formula	symmetry	functional	theoretical density [g/cm^3]	energy above the convex hull of competing phases [meV/atom]	cohesive energy per atom [eV per atom]
LiZrSe2	P63/mmc	r²SCAN	5.27	-26	4.65